{"formula": "trigonal lanthanum yttrium oxide", "sg": "P-3m1, #164", "xc": "MACE-MPA-0 (machine-learned potential)", "volume [Å³/atom]": 15.2}
{"formula": "CdSe", "sg": "P3221", "xc": "PET-MAD-S 1.6 (machine-learned potential)", "elastic constant C44 [GPa]": 19.45}
{"formula": "HfZrSnSe6", "case": "sheet", "xc": "DFT (LDA)", "remark": "doubtful: it includes the strain energy of another functional's geometry", "formation energy [eV/atom]": -0.87}
{"formula": "hexagonal K5NaSe3", "sg": "P-62m, #189", "xc": "PBE+D3", "formation energy [eV/atom]": -0.98}
{"formula": "orthorhombic Zr2O3S", "sg": "Pmm2, #25", "case": "+2% (001) biaxial strain", "xc": "DFT-PBE", "volume [Å³/atom]": 17.2}
{"formula": "tetragonal Cu2ZnSnO4", "sg": "P4mm, #99", "case": "under an applied pressure of 2 GPa", "xc": "r2SCAN+D3(BJ)", "density of states within about 0.2 eV of the Fermi level [states/eV per atom]": 0.247}
{"formula": "trigonal Sn2S2SeTe", "sg": "P3m1, #156", "xc": "rVV10", "volume [Å³/atom]": 27.2}
{"formula": "CdZn3F8", "sg": "C2/m", "xc": "DFT (LDA)", "mean electron effective mass [m_e]": 0.42}
{"formula": "orthorhombic TiWVN3", "sg": "Imm2, #44", "xc": "DFT-PBEsol", "formation energy [eV/atom]": -1.09}
{"formula": "tetragonal Hf2SnSiO8", "sg": "I-4m2, #119", "xc": "SevenNet-0 (machine-learned potential)", "volume [Å³/atom]": 12.2}
{"formula": "indium(III) iodide", "case": "ultrathin sheet", "xc": "PET-OMat-S (machine-learned potential)", "formation energy [eV/atom]": -0.65}
{"formula": "trigonal In4Te2SeS", "sg": "P3m1, #156", "xc": "PBE+rVV10L", "remark": "doubtful: it includes the strain energy of another functional's geometry", "formation energy [eV/atom]": -0.37}
{"formula": "C54 titanium disilicide", "sg": "Fddd, #70", "case": "[100] axis strained uniaxially by -0.75%", "xc": "optB88-vdW", "density of states within about 0.2 eV of the Fermi level [states/eV per atom]": 0.380, "energy relative to the unstrained cell [meV/atom]": 0.667, "uniaxial stress, positive in tension [GPa]": -1.920}
{"formula": "orthorhombic PtPdGe2", "sg": "Pmc21, #26", "case": "uniaxial strain ∥ [001]: +3%, transverse dimensions constant", "xc": "DFT-PBE", "density of states within about 0.2 eV of the Fermi level [states/eV per atom]": 0.274}
{"formula": "GeSb2S2Te2", "sg": "R3m", "case": "+3% biaxial strain in the (0001) plane", "xc": "r2SCAN+rVV10", "hole mass (harmonic mean over directions) [m_e]": 0.736, "energy relative to the unstrained cell [meV/atom]": 13.55, "mean in-plane stress, positive in tension [GPa]": 2.613}
{"formula": "monoclinic ZnCdAl4Se8", "sg": "C2, #5", "xc": "DFT-PBEsol", "formation energy [eV/atom]": -0.78}
{"formula": "rhombohedral Mo6Al7", "sg": "R-3m, #166", "case": "[11-20] axis strained uniaxially by +0.8%", "xc": "DFT-PBEsol", "lattice constant c [Å]": 26.26, "density [g/cm³]": 6.631, "mean distance to the nearest neighbour [Å]": 2.534, "shortest distance from Al to its first shell of neighbours [Å]": 2.472, "longest distance from Al to its first shell of neighbours [Å]": 2.982, "mean transverse strain [%]": -0.177}
{"formula": "LiFeS2", "sg": "P-3m1", "xc": "DFT-PBEsol", "density of states within about 0.2 eV of the Fermi level [states/eV per atom]": 0.851, "mean Fermi velocity [10⁵ m/s]": 1.352, "spin polarisation near the Fermi level [%]": -89.37, "largest spin moment on one atom [μB]": 0.862}
{"formula": "orthorhombic SrScCrO4", "sg": "Pnma, #62", "xc": "PBE+U", "largest spin moment on one atom [μB]": 2.840}
{"formula": "tetragonal Mn3GeO5", "sg": "P-421m, #113", "xc": "PBE+U", "largest spin moment on one atom [μB]": 4.610}
{"formula": "orthorhombic GdFe2BC", "sg": "Cmcm, #63", "xc": "PBE+U", "largest spin moment on one atom [μB]": 6.890}
{"formula": "Hf3Mo3C2N4", "sg": "P-3m1", "xc": "r2SCAN+D3(BJ)-ATM", "formation energy [eV/atom]": -0.58}
{"formula": "BiTiO3", "sg": "R3m", "xc": "DFT-PBEsol", "remark": "doubtful: it includes the strain energy of another functional's geometry", "formation energy [eV/atom]": -2.05}
{"formula": "anatase hafnium oxide", "sg": "I41/amd, #141", "expt.": "HfO2 (phase not stated): band gap 5.8 eV (approximate)", "xc": "DFT-PBE", "calculated band gap [eV]": 4.54}